Calculated properties

At the RPA@r2SCAN level, cubic TaV<sub>3</sub>C<sub>4</sub> in Pm-3m, no. 221 shows a formation enthalpy of -0.51 eV per atom.

At the PBEsol level, tetragonal NbZn<sub>6</sub>Sn in P4/mmm, no. 123 shows a formation enthalpy of 0.03 eV per atom.

According to MACE-MPA-0 (machine-learned potential), orthorhombic Cs<sub>2</sub>AuAs in Cmcm, no. 63 (remark: doubtful: it relaxed to a cell whose proportions differ from the given one's by over 8%) has a formation enthalpy of -0.49 eV per atom.

According to r2SCAN, La2Cr2O3Se2 in I4/mmm (remark: not the ground state) has a formation enthalpy of -2.42 eV per atom.

According to SevenNet-l3i5 (machine-learned potential), orthorhombic Sc<sub>3</sub>TaO<sub>7</sub> in C222<sub>1</sub>, no. 20 has a formation enthalpy of -3.26 eV per atom.

At the vdW-DF-cx level, hexagonal ScHfN<sub>2</sub> in P6<sub>3</sub>/mmc, no. 194 (remark: doubtful: it includes the strain energy of another functional's geometry) shows a formation enthalpy of -2.27 eV per atom.

At the PBEsol level, La2Pd3 in Immm shows a formation enthalpy of -0.76 eV per atom.

According to rMS-RPBEl, orthorhombic Fe<sub>2</sub>InB<sub>2</sub> in Cmmm, no. 65 (remark: not the ground state) has a formation enthalpy of -0.09 eV per atom.